O vacancy with added 2 F near the interface of amorphous Al2O3 on SnO(001), z = 2.7 Å into SnO, with z = 0 at interface 1 by HSE06+D3(BJ) (remark: one site in one model; its depth differs with its charge) => total spin magnetization in charge state 0 0.00 μB
Si on C's site near the interface of nitrided SiO2 on the polar faces of 4H-SiC, 6.4 Å into the 4H-SiC from interface 1, the Si face, (0001), of 4H-SiC against nitrided SiO2, at a site bonded to 4 Si by HSE06 (remark: one site in one model) => total spin magnetization in charge state +1 1 μB, nearest-neighbor distance of the Si atom, to Si, charge state +1 2.156 Å, net atomic charge on the Si atom from IAO population analysis, charge state +1 -0.12 e, largest local magnetic moment by Hirshfeld analysis, on Si, charge state +1 0.22 μB
an adatom of N on free-standing monolayer WSi2N4 by HSE06 (remark: such sites, shapes and spins missed their lab check) => M_tot (spin only, q = +1) 2 μB, M_tot (spin only, q = 0) 1 μB, M_tot (spin only, q = -1) 2 μB, M_tot (spin only, q = -2) 1 μB
Al on Ga's site with added H near the interface of amorphous SiO2 on β-Ga2O3(-201), β-Ga2O3, d = 2.5 Å from interface 1 by HSE06 (remark: one site in one model; its depth differs with its charge) => total spin magnetization in charge state +2 1 μB, largest local magnetic moment by Hirshfeld analysis, on O, charge state +2 0.56 μB
O interstitial defect near the Al2SiO5–GaN(0001) interface, 3.1 Å into the amorphous Al2SiO5 from interface 2, the N face, (000-1), of GaN against Al2SiO5, bonded to 1 Al + 1 O at charge +1, bonded to 1 Al + 1 Si at charge -2 by HSE06 (remark: one site in one model; the defect moves or rebonds away from this site) => total spin magnetization in charge state -2 0.00 μB, O–Si bond length, the shortest bond of the O atom, in charge state -2 1.571 Å, net atomic charge on the O atom from IAO population analysis, charge state -2 -0.92 e
Re adatom defect in free-standing monolayer WSe2 (2H phase) by HSE06 (remark: the same atoms are lower as another defect; such sites, shapes and spins missed their lab check) => M_tot (spin only, q = +1) 0.0 μB, d_min(Re–W) in charge state +1 2.30 Å, q_Bader(Re), charge state +1 0.24 e, M_tot (spin only, q = 0) 1 μB, d_min(Re–W) in charge state 0 2.26 Å, q_Bader(Re), charge state 0 0.24 e
V_Ga near the interface of pseudomorphic Al0.25Ga0.75N on GaN(0001), 3.5 Å deep in Al0.25Ga0.75N, from interface 2 (N-polar (000-1) GaN against Al0.25Ga0.75N), 4-fold N coordinated by HSE06 (remark: one site in one model) => total spin magnetization in charge state -3 0.00 μB, R_min(N-N) across the vacancy (charge -3) 3.53 Å
free-standing 1T-HfS2 monolayer with an Co interstitial inside the layer by HSE06 (remark: such sites, shapes and spins missed their lab check) => M_tot (spin only, q = 0) 1 μB, d_min(Co–S) in charge state 0 2.20 Å, q_Bader(Co), charge state 0 0.28 e
an O vacancy near the interface of amorphous ZrO2 on amorphous SiO2, 2.7 Å into the amorphous SiO2 from interface 2, at a site bonded to 2 Si by HSE06 (remark: one site in one model) => total spin magnetization in charge state +1 1 μB, R_min(Si-Si) across the vacancy (charge +1) 4.53 Å, largest local magnetic moment by Hirshfeld analysis, on Si, charge state +1 0.66 μB
As substituting for the Si of a Si dangling bond with three N back-bonds near the interface of Si3N4 on the polar faces of Al0.25Ga0.75N, Si3N4/Al0.25Ga0.75N interface #2 (N-polar, (000-1)), 1.0 Å on the amorphous Si3N4 side by HSE06 (remark: one site in one model) => total spin magnetization in charge state -1 1 μB, As–N bond length, the shortest bond of the As atom, in charge state -1 1.861 Å, net atomic charge on the As atom from IAO population analysis, charge state -1 0.68 e, largest local magnetic moment by Hirshfeld analysis, on As, charge state -1 0.64 μB
substitutional N on an O site with added H near the amorphous Al2O3/amorphous InGaZn4O7 interface, 0.3 Å into the a-Al2O3 from interface 1 by HSE06 (remark: one site in one model) => total spin magnetization in charge state 0 0.00 μB
O vacancy with added 2 H near the interface of La-doped HfO2/SiO2 on Si(001), interface 2, first SiO2/HfO2 contact, 0.2 Å inside a-HfO2 by HSE06 (remark: one site in one model) => total spin magnetization in charge state +1 1 μB, largest local magnetic moment by Hirshfeld analysis, on Hf, charge state +1 0.33 μB
an N vacancy with added O near the interface of Si3N4 on the polar faces of GaN, 1.5 Å into the amorphous Si3N4 from interface 1, the Ga face, (0001), of GaN against Si3N4 by HSE06 (remark: one site in one model) => total spin magnetization in charge state 0 1 μB, O–Si bond length, the shortest bond of the O atom, in charge state 0 1.581 Å, net atomic charge on the O atom from IAO population analysis, charge state 0 -0.87 e, largest local magnetic moment by Hirshfeld analysis, on Ga, charge state 0 0.46 μB
one O atom on free-standing monolayer h-BN with a four-atom hole (one N and its three neighbours), at its deepest site by RPBE-D3(0) on r2SCAN+rVV10 geometries (remark: bonds of the sheet break open) => magnetic moment from the integrated net spin density 1.96 μB
normal Ge–Ge bond with one extra F near the interface of Ge(001) with nitrided GeO2, 1.1 Å from interface 2 on the Ge side by HSE06 (remark: one site in one model) => total spin magnetization in charge state 0 1 μB, F–Ge bond length, the shortest bond of the F atom, in charge state 0 1.872 Å, net atomic charge on the F atom from IAO population analysis, charge state 0 -0.53 e, largest local magnetic moment by Hirshfeld analysis, on Ge, charge state 0 0.25 μB
extra N atom at an interstitial site near the amorphous SiO2/amorphous InGaZnO4 interface, 1.8 Å into the amorphous InGaZnO4 from interface 2, bonded to 1 Ga + 2 O at charge +3, bonded to 1 In + 1 O + 1 Si + 1 Zn at charge -1 by HSE06 (remark: one site in one model) => total spin magnetization in charge state +2 1 μB, N–O bond length, the shortest bond of the N atom, in charge state +2 1.302 Å, net atomic charge on the N atom from IAO population analysis, charge state +2 0.01 e, largest local magnetic moment by Hirshfeld analysis, on N, charge state +2 0.56 μB
one bromine atom on suspended defect-free monolayer 1H-MoS2, at the penetration transition state by rev-vdW-DF2 on r2SCAN+rVV10 geometries (remark: bonds of the sheet break open; new bonds form within the sheet; the top may be in a higher spin state) => magnetic moment from the integrated net spin density 1 μB
C on O's site with added F near the interface of amorphous Al2O3 on amorphous InGaZnO4, 1.2 Å into the amorphous InGaZnO4 from interface 1 by HSE06 (remark: one site in one model; its depth differs with its charge) => total spin magnetization in charge state -1 0.00 μB
missing oxygen atom near the interface of o-HfO2(100) on a-SiO2, 5.7 Å inside o-HfO2 from interface #2, site with 3 Hf neighbours by HSE06 (remark: one site in one model) => total spin magnetization in charge state 0 0.00 μB, R_min(Hf-Hf) across the vacancy (charge 0) 3.40 Å
near-interfacial H_i defect in the a-HfO2/single-layer WS2 heterostructure, layer: amorphous HfO2, distance from interface 1: 4.3 Å, bonded atoms: 1 Hf + 1 O (charge +1), 2 Hf (charge -1) by HSE06+D3(BJ) (remark: one site in one model) => total spin magnetization in charge state +1 0.00 μB, H–O bond length, the shortest bond of the H atom, in charge state +1 1.014 Å, net atomic charge on the H atom from IAO population analysis, charge state +1 0.36 e
N-vacancy–2H complex near the interface of an Al2O3 overlayer on GaN(0001), 1.5 Å from the Al2O3/Ga-face GaN(0001) interface (interface 1), on the GaN side by HSE06 (remark: one site in one model) => total spin magnetization in charge state 0 1 μB, largest local magnetic moment by Hirshfeld analysis, on Ga, charge state 0 0.19 μB
interstitial H near the interface of SiO2 with Al0.25Ga0.75N of either polarity, z = 4.8 Å into the Al0.25Ga0.75N from interface 2, Al0.25Ga0.75N N face (000-1) against SiO2, coordination 1 N (q = +1) and 3 Al (q = -1) by HSE06 (remark: one site in one model) => total spin magnetization in charge state +1 0.00 μB, H–N bond length, the shortest bond of the H atom, in charge state +1 1.009 Å, net atomic charge on the H atom from IAO population analysis, charge state +1 0.25 e
regular Si-Si bond site with nitrogen added near the interface between SiO2 and a (001)-oriented Si substrate (model 3), 1.6 Å from interface 1 on the Si side by HSE06 (remark: one site in one model; the defect moves or rebonds away from this site) => total spin magnetization in charge state +1 0.00 μB, N–Si bond length, the shortest bond of the N atom, in charge state +1 1.679 Å, net atomic charge on the N atom from IAO population analysis, charge state +1 -1.10 e
V_P-F complex near the interface of coherently strained In0.5Ga0.5As on InP(001), z = 2.3 Å into InP, with z = 0 at interface 1 by HSE06 (remark: one site in one model) => total spin magnetization in charge state +1 1 μB, F–In bond length, the shortest bond of the F atom, in charge state +1 2.204 Å, net atomic charge on the F atom from IAO population analysis, charge state +1 -0.55 e, largest local magnetic moment by Hirshfeld analysis, on In, charge state +1 0.38 μB
N_O defect near the interface between amorphous HfO2 and the amorphous InGa3Zn2O8 beneath it, 0.6 Å from interface 1 in a-InGa3Zn2O8, coordinated by 1 Ga, 1 Hf and 1 Zn by HSE06 (remark: one site in one model) => total spin magnetization in charge state +4 1 μB, N–O bond length, the shortest bond of the N atom, in charge state +4 1.323 Å, net atomic charge on the N atom from IAO population analysis, charge state +4 0.01 e, largest local magnetic moment by Hirshfeld analysis, on N, charge state +4 0.55 μB
V_Si near the interface of SiO2 on strain-relaxed Si0.25Ge0.75(001), 8.0 Å into Si0.25Ge0.75 from interface no. 1, site having 3 Ge and 1 Si atoms as bonding partners by HSE06 (remark: one site in one model; the carrier is trapped on other atoms nearby) => total spin magnetization in charge state +1 1 μB, R_min(Ge-Ge) across the vacancy (charge +1) 3.31 Å, largest local magnetic moment by Hirshfeld analysis, on Ge, charge state +1 0.40 μB
C_Si in the vicinity of the SiO2/Si3N4 heterointerface, z = 1.8 Å into a-SiO2 (z = 0 at interface 2), bonding neighbors: 1 N, 3 O by HSE06 (remark: one site in one model; its depth differs with its charge) => total spin magnetization in charge state -2 0.00 μB, C–N bond length, the shortest bond of the C atom, in charge state -2 1.150 Å, net atomic charge on the C atom from IAO population analysis, charge state -2 -0.14 e
N on O's site with added H near the interface of amorphous Al2O3 on amorphous InGa3Zn2O8, 6.3 Å into the amorphous InGa3Zn2O8 from interface 1 by HSE06 (remark: one site in one model) => total spin magnetization in charge state +3 1 μB, largest local magnetic moment by Hirshfeld analysis, on N, charge state +3 0.61 μB
O monovacancy close to the am-Al2O3/beta-Ga2O3(-201) heterointerface, z = 1.1 Å into a-Al2O3 (z = 0 at interface 1), bonding neighbors: 3 Al by HSE06 (remark: one site in one model) => total spin magnetization in charge state 0 0.00 μB, R_min(Al-Al) across the vacancy (charge 0) 2.87 Å
As on Si's site near the interface of SiO2 on Si0.75Ge0.25(001) strained to Si, z = 1.2 Å into a-SiO2 (z = 0 at interface 1), bonding neighbors: 4 O by HSE06 (remark: one site in one model; the defect moves or rebonds away from this site) => total spin magnetization in charge state -1 0.00 μB, As–O bond length, the shortest bond of the As atom, in charge state -1 1.765 Å, net atomic charge on the As atom from IAO population analysis, charge state -1 1.34 e
H interstitial (H_i) near the interface, o-Hf0.5Zr0.5O2(100) on a-Al2O3, 1.4 Å into the orthorhombic Hf0.5Zr0.5O2 from interface 1, bonded to 1 O + 1 Zr at charge +1, bonded to 2 Hf + 1 Zr at charge -2 by HSE06 (remark: one site in one model; the H stays a proton, with its electrons on the stack's own atoms) => total spin magnetization in charge state 0 1 μB, H–O bond length, the shortest bond of the H atom, in charge state 0 0.997 Å, net atomic charge on the H atom from IAO population analysis, charge state 0 0.34 e, largest local magnetic moment by Hirshfeld analysis, on Zr, charge state 0 0.28 μB
one P atom on free-standing monolayer h-BN with a four-atom hole (one N and its three neighbours), at the deepest site by RPBE-D3(0) on r2SCAN+rVV10 geometries (remark: bonds of the sheet break open) => magnetic moment from the integrated net spin density 1 μB, size of the largest atomic magnetic moment antiparallel to the main moment, integrated over its PAW sphere 0.16 μB, largest on-site moment in the PAW sphere, magnitude 0.38 μB